Calculated properties

| Formula | Symmetry | Theory | Average nearest-neighbor distance around Ag (CN = 3) [Å] |
|---|---|---|---|
| monoclinic Cd$_2$Ag$_2$Ba$_2$S$_5$ | #12 | HSE06 hybrid DFT | 2.516 |
| orthorhombic AgCuAu$_2$Ba$_4$As$_4$ | #44 | r2SCAN meta-GGA | 2.693 |